Calculated properties

bare, unpassivated (110) InAs, N atom (in C6H14N; bonded to 2 C, and to In of the surface) of the adsorbed product of the step SiH3(NiPr2) → SiH3* + NiPr2*, surface coverage 0.64 nm⁻² by r2SCAN ΔSCF on r2SCAN+rVV10 geometries (remark: its lab check passed, but had no case like this; the product may have lower forms) → N 1s binding energy (referenced to the vacuum level of the adsorbate-free surface, calibrated to one measured line) 401.25 eV